| formula | space group | system | method | calculated energy band gap [eV] | lab value |
|---|---|---|---|---|---|
| WIrCo2 | Cmcm, #63 | - | hybrid DFT (HSE06) | 0.00 | - |
| SrAg2InGa | Imm2, #44 | - | vdW-DF-C09 | 0.00 | - |
| Ba2Y2Ge2O | I4/mmm, #139 | (1 0 0) surface plane, t_film = 11.6 Å | DFT (r2SCAN) | 0.00 | - |
| SnAu | Pm-3m, #221 | (1 1 0) surface plane, t_film = 9.9 Å | DFT (LDA) | 0.00 | bulk SnAu (B8_1, P63/mmc): band gap 0 eV (a metal, no gap) |